| formula | symmetry | method | reflectance (450 nm) [%] | reflectance (550 nm) [%] | reflectance (633 nm) [%] | reflectance (650 nm) [%] |
|---|---|---|---|---|---|---|
| AlCuPtHf | F4̄3m | r2SCAN | 39 | 41 | 56 | 58 |
| Au₃Mn | I4/mmm | r2SCAN | 55 | 59 | 60 | 60 |
| NbCuZn | P21/m | r2SCAN | 54 | 56 | 59 | 59 |
| orthorhombic PtSi | - | r2SCAN | 43 | 41 | 40 | 40 |
| RhRuZr₂ | P4/mmm | r2SCAN | 43 | 44 | 49 | 50 |
| ZnPtTi | P6₃/mmc | r2SCAN | 55 | 63 | 62 | 61 |
| LaAg2Zn5 | Immm | r2SCAN | 62 | 71 | 72 | 72 |
| Pd7AgSe2 | I4/mmm | r2SCAN | 56 | 59 | 58 | 57 |
| SnZn₆Ca₁₂ | Im3̄ | r2SCAN | 58 | 58 | 66 | 68 |
| ZrCuTlTeS₂ | Cmcm | r2SCAN+rVV10 | 36 | 38 | 39 | 39 |
| InAg₃Sr₄ | Pmm2 | r2SCAN | 49 | 62 | 63 | 64 |
| GaMnCrTa | F4̄3m | r2SCAN | 56 | 55 | 51 | 51 |
| NbTa₂Ti₂B₆ | Cmmm | r2SCAN | 45 | 49 | 52 | 53 |
| InRh₄Ti₃ | R3̄m | r2SCAN | 49 | 46 | 46 | 47 |
| Sc2Ru5GaB2 | P4/mbm | r2SCAN | 42 | 37 | 48 | 49 |
| CuRuHfSc | P4mm | r2SCAN | 44 | 47 | 50 | 51 |
| MoAlB MAB phase | Cmcm | r2SCAN | 50 | 45 | 42 | 42 |
| RhScSb₂ | P3̄m1 | r2SCAN | 43 | 53 | 51 | 51 |
| RhSc₂ | I4/mcm | r2SCAN | 40 | 46 | 51 | 51 |
| Al₄Au₃Ca₂Si | P4̄m2 | r2SCAN | 51 | 54 | 60 | 59 |
| AlNi₂Sc₃ | P4/mmm | r2SCAN | 42 | 43 | 46 | 47 |
| NbTaGe | Pnma | r2SCAN | 50 | 54 | 55 | 55 |
| Ag₅MgCa₄ | P4/mmm | r2SCAN | 66 | 75 | 75 | 75 |
| HfMoFe4 | F-43m | r2SCAN | 58 | 61 | 61 | 62 |